DFT results

| Compound | Symmetry | System | Functional | Remark | E_f [eV atom⁻¹] | lab value |
|---|---|---|---|---|---|---|
| F2Ir2SeTe | P3m1 | SL with (m, n) = (1, 1) | r²SCAN | doubtful: it includes the strain energy of another functional's geometry | -0.8 | - |
| Mo3Nb2Ti | Cmmm | - | LDA | doubtful: it includes the strain energy of another functional's geometry | -0.1 | - |
| GeNb5RuSi | Pmm2 | SL with (m, n) = (1, 1) | HSE06 | - | -0.5 | - |
| PdPt2NiSiGe | P3m1 | 4 + 4 superlattice | BEEF-vdW | doubtful: it includes the strain energy of another functional's geometry | -0.4 | - |
| AlNbW2 | P4/mmm | - | RPA@r2SCAN | - | 0.1 | - |
| Ge2Ni | Fm-3m | - | rSCAN | - | -0.1 | - |
| MoAs2 | P63/mmc | - | RPA@r2SCAN | - | -0.2 | - |
| CdPbP2 | I-42d | - | HSE06 | doubtful: it includes the strain energy of another functional's geometry | 0.1 | - |
| CrB-type BV | Cmcm | - | r²SCAN | - | -0.9 | formation enthalpy -138.49 kJ/mol (298 K) |
| GeTi3 | Pm-3n | - | SCAN+rVV10 | doubtful: it includes the strain energy of another functional's geometry | -0.5 | - |
| BaPt2Cu2Au | Cccm | - | PET-OMAD-S (machine-learned potential) | - | -0.3 | - |
| BaSrCaIn2Sb4 | Cm | 1 + 1 superlattice | rMS-RPBEl | doubtful: it includes the strain energy of another functional's geometry | -0.7 | - |
| RhSr2 | Fm-3m | - | WC | doubtful: it includes the strain energy of another functional's geometry | -0.1 | - |
| CrTi10V | P-62m | SL with (m, n) = (1, 1) | SevenNet-0 (machine-learned potential) | - | 0.0 | - |
| LuNi4Sb2Y | P-6m2 | SL with (m, n) = (1, 1) | PET-OMat-S (machine-learned potential) | - | -0.6 | - |
| Hf4Rh3Ru | Amm2 | - | r2SCAN+D3(BJ) | - | -0.9 | - |